DFT results

## C₄H₃KN₂O₂S (space group P2/c)
r2SCAN+rVV10 results
electrons per atom (filled shells, K 3p): 6.0
band centre from the valence band top (filled shells, K 3p): -12.39 eV
electrons per atom (filled shells, C 2p): 2.3
band centre from the valence band top (filled shells, C 2p): -6.08 eV
electrons per atom (filled shells, O 2p): 4.7
band centre from the valence band top (filled shells, O 2p): -3.62 eV

## La₃BiO₇ (space group Cmcm)
r2SCAN meta-GGA results
electrons per atom (filled shells, La 5d): 1.1
band centre from the valence band top (filled shells, La 5d): -1.99 eV
electrons per atom (filled shells, La 4f): 0.2
band centre from the valence band top (filled shells, La 4f): -1.05 eV
electrons per atom (filled shells, Bi 6s): 1.0
band centre from the valence band top (filled shells, Bi 6s): -8.59 eV

## Na₂BeGeCl₆ (space group R3)
r2SCAN+rVV10 results
electrons per atom (filled shells, Ge 4s): 1.8
band centre from the valence band top (filled shells, Ge 4s): -5.13 eV
electrons per atom (filled shells, Ge 4p): 1.7
electrons per atom (filled shells, Cl 3p): 5.5
band centre from the valence band top (filled shells, Cl 3p): -2.48 eV

## Hf₂Ga₂Al (space group Fdd2)
r2SCAN meta-GGA results
electrons per atom (filled shells, Al 3p): 2.1
band centre from the Fermi level (filled shells, Al 3p): -3.67 eV

## CaAg₂SiS₄ (space group I222)
r2SCAN meta-GGA results
electrons per atom (filled shells, Ag 4d): 9.8
band centre from the valence band top (filled shells, Ag 4d): -4.43 eV
electrons per atom (filled shells, Si 3p): 2.2
electrons per atom (filled shells, S 3p): 4.9
band centre from the valence band top (filled shells, S 3p): -4.18 eV

## Ba2PbF8 (space group Cm)
r2SCAN meta-GGA results
electrons per atom (filled shells, F 2p): 5.7
band centre from the valence band top (filled shells, F 2p): -1.39 eV

## ScAuZn (space group P6̄2m)
r2SCAN meta-GGA results
electrons per atom (filled shells, Sc 3d): 2.0
band centre from the Fermi level (filled shells, Sc 3d): -2.09 eV
electrons per atom (filled shells, Au 5d): 9.6
band centre from the Fermi level (filled shells, Au 5d): -5.30 eV
electrons per atom (filled shells, Zn 3d): 10
band centre from the Fermi level (filled shells, Zn 3d): -7.37 eV

## Cd3ZnTe4 (space group I-42m)
r2SCAN+rVV10 results
electrons per atom (filled shells, Cd 4d): 10
band centre from the valence band top (filled shells, Cd 4d): -8.35 eV
electrons per atom (filled shells, Zn 3d): 10
band centre from the valence band top (filled shells, Zn 3d): -6.75 eV
electrons per atom (filled shells, Te 5s): 1.9
band centre from the valence band top (filled shells, Te 5s): -10.88 eV